DFT results

* (0001) face of beta-Si3N4 bearing 6.0 NH2 and 6.0 NH species per square nanometre, N atom (in C6H18N3Zr; bonded to 2 C and Zr; accepting an H bond from N; one of 3 alike) of the adsorbed product of the step N-H* + Zr(NMe2)4 → N-Zr(NMe2)3* + HNMe2, at a coverage of 0.67/nm²: r2SCAN on r2SCAN+rVV10 geometries (remark: the product may have lower forms) atoms-in-molecules (AIM) charge on N in the ground state -1.30 e, Bader charge of N with the core hole (hole charge included) -1.21 e, Bader electrons gained by the adsorbate upon core-hole creation (overestimates the charge transfer) 0.16, range (max − min) of N 1s shifts over like atoms in the initial-state approximation 0.32 eV
* hydroxylated α-cristobalite SiO2(101) (single silanols, 4.9 OH/nm²), N atom (in C12H29HfN3; bonded to 2 C and Hf; N-C 1.38 to 1.46 Å, N-Hf 2.10 Å) of the adsorbed product of the step O-Hf(NEt2)3* + H → O-Hf(NEt2)2(NEtCHMe)* + H2 (earlier: Hf(NEt2)4 binds at O-H and loses NEt2 as HNEt2), at a coverage of 0.61/nm²: r2SCAN on r2SCAN+rVV10 geometries (remark: the product may have lower forms) atoms-in-molecules (AIM) charge on N in the ground state -1.32 e, Bader charge of N with the core hole (hole charge included) -1.21 e, N atomic spin moment (ground state) 0.11 μB, local spin moment of N in the presence of the core hole 0.07 μB, Bader electrons gained by the adsorbate upon core-hole creation (overestimates the charge transfer) 0.14